Simulation summary

When Bi2CuAlS5 in Cmc21 is calculated with HSE, the theoretical energy band gap is 1.65 eV.